{"compound": "baddeleyite-type hafnium dioxide", "system": "point defect Er_Hf, charge -1, no free-carrier scattering, 1e20 defects/cm³, 300 K, relaxation-time approximation", "method": "r²SCAN + T-matrix and Boltzmann transport", "remark": "this method missed its lab check on dopants that give free carriers; the defect's scattering is probably a little low; the host's anharmonic force constants fit less well than usual", "upper cutoff frequency for 50% of the cumulative phonon thermal conductivity [THz]": 2.3, "cutoff phonon mean free path for 50% accumulation of κ_lat [nm]": 41}
{"compound": "3C-SiC", "space_group": "F-43m", "system": "I on C's site, charge +1, no free-carrier scattering, 1e20 defects/cm³, 300 K, relaxation-time approximation", "method": "HSE06 (partly with r²SCAN force constants) + T-matrix and Boltzmann transport", "remark": "the same calculation in r2SCAN missed its lab check on dopants that give free carriers; the defect's scattering is probably a little low; may not be converged in the phonon mesh; from a small supercell, whose images affect the defect strongly", "upper cutoff frequency for 50% of the cumulative phonon thermal conductivity [THz]": 4.5, "cutoff phonon mean free path for 50% accumulation of κ_lat [nm]": 180}
{"compound": "IGZO (ZnInGaO4)", "space_group": "#160", "system": "point defect Pb_In, ordered model, charge +1, no free-carrier scattering, 1e20 defects/cm³, 300 K, relaxation-time approximation", "method": "PBEsol (partly with r²SCAN force constants) + T-matrix and Boltzmann transport", "remark": "the same calculation in r2SCAN missed its lab check on dopants that give free carriers; the defect's scattering is probably a little low; the real, disordered material conducts heat much less well", "upper cutoff frequency for 50% of the cumulative phonon thermal conductivity [THz]": 1.6, "cutoff phonon mean free path for 50% accumulation of κ_lat [nm]": 180}
{"compound": "wurtzite ZnO", "space_group": "P63mc", "system": "V on Zn's site, charge +1, 2 unpaired electrons, no free-carrier scattering, 1e20 defects/cm³, 300 K, relaxation-time approximation", "method": "r²SCAN + T-matrix and Boltzmann transport", "remark": "this method missed its lab check on dopants that give free carriers; the defect's scattering is probably a little low; leaves out scattering by the defect's spin or reorientation", "upper cutoff frequency for 50% of the cumulative phonon thermal conductivity [THz]": 2.2, "cutoff phonon mean free path for 50% accumulation of κ_lat [nm]": 110}
{"compound": "α-Al2O3", "space_group": "R-3c", "system": "Bi on Al's site, charge +2, no free-carrier scattering, 1e20 defects/cm³, 300 K, relaxation-time approximation", "method": "PBEsol (partly with r²SCAN force constants) + T-matrix and Boltzmann transport", "remark": "the same calculation in r2SCAN missed its lab check on dopants that give free carriers; the defect's scattering is probably a little low; may not be converged in the phonon mesh", "upper cutoff frequency for 50% of the cumulative phonon thermal conductivity [THz]": 5.4, "cutoff phonon mean free path for 50% accumulation of κ_lat [nm]": 24}
{"compound": "beta-gallia", "system": "point defect Fe_Ga, octahedral Ga site, charge +1, 2 unpaired electrons, no free-carrier scattering, 1e20 defects/cm³, 300 K, relaxation-time approximation", "method": "r²SCAN + T-matrix and Boltzmann transport", "remark": "this method missed its lab check on dopants that give free carriers; the defect's scattering is probably a little low; leaves out scattering by the defect's spin or reorientation; the change in the bonds probably reaches beyond the atoms calculated", "upper cutoff frequency for 50% of the cumulative phonon thermal conductivity [THz]": 2.2, "cutoff phonon mean free path for 50% accumulation of κ_lat [nm]": 85}
{"compound": "wurtzite aluminium nitride", "system": "point defect Ta_Al, charge +1, 1 unpaired electron, no free-carrier scattering, 1e20 defects/cm³, 300 K, relaxation-time approximation", "method": "r²SCAN + T-matrix and Boltzmann transport", "remark": "this method missed its lab check on dopants that give free carriers; the defect's scattering is probably a little low; leaves out scattering by the defect's spin or reorientation; the force constants are rough", "upper cutoff frequency for 50% of the cumulative phonon thermal conductivity [THz]": 7.2, "cutoff phonon mean free path for 50% accumulation of κ_lat [nm]": 44}
{"compound": "beta-trisilicon tetranitride", "system": "point defect Rh_Si, charge +1, no free-carrier scattering, 1e20 defects/cm³, 300 K, relaxation-time approximation", "method": "HSE06 (partly with r²SCAN force constants) + T-matrix and Boltzmann transport", "remark": "the same calculation in r2SCAN missed its lab check on dopants that give free carriers; the defect's scattering is probably a little low; may not be converged in the phonon mesh; this method makes the pure crystal's conductivity far too high", "upper cutoff frequency for 50% of the cumulative phonon thermal conductivity [THz]": 3.2, "cutoff phonon mean free path for 50% accumulation of κ_lat [nm]": 66}
{"compound": "diamond cubic Si", "space_group": "Fd-3m", "system": "S on Si's site, neutral, 1e20 defects/cm³, 300 K, relaxation-time approximation", "method": "PBEsol (partly with r²SCAN force constants) + T-matrix and Boltzmann transport", "remark": "the same calculation in r2SCAN missed its lab check; rough, as its electronic state depends on the k-points; the force constants are rough; sensitive to a small gap between the defect's levels", "upper cutoff frequency for 50% of the cumulative phonon thermal conductivity [THz]": 1.4, "cutoff phonon mean free path for 50% accumulation of κ_lat [nm]": 1200}
{"compound": "aluminium antimonide (AlSb)", "space_group": "#216", "system": "point defect P_Al, charge +1, 1 unpaired electron, no free-carrier scattering, 1e20 defects/cm³, 300 K, relaxation-time approximation", "method": "r²SCAN + T-matrix and Boltzmann transport", "remark": "this method missed its lab check on dopants that give free carriers; the defect's scattering is probably a little low; leaves out scattering by the defect's spin or reorientation", "upper cutoff frequency for 50% of the cumulative phonon thermal conductivity [THz]": 1.6, "cutoff phonon mean free path for 50% accumulation of κ_lat [nm]": 180}